First-principles data

We ran r2SCAN+rVV10 on the band of the O-H stretch of OH bonded to Si (one mode per cell) at the reacting site after the step O-H* + SiMe3(NMe2) → O-SiMe3* + HNMe2 on α-cristobalite SiO2(101) with 4.9 single silanols per nm² (1.6 nm² cell) (remark: such values missed their lab check in r2SCAN+rVV10; the product may have lower forms) and found that its harmonic frequency is 3817 cm-1, its Morse-corrected vibrational frequency is 3631 cm-1 and its harmonic wavenumber with deuterium substituted for hydrogen is 2779 cm-1.

We ran LAK on r2SCAN geometries on an In atom (bonded to 5 O at 2.06 to 2.15 Å) in a-In-Zn-O (cation ratio In:Zn = 5:1) (no defects, quench #3) (remark: such values missed their lab check, which had only other elements; a learned potential made the glass) and found that its ¹¹⁵In nuclear quadrupole coupling constant (C_Q) is 237 MHz.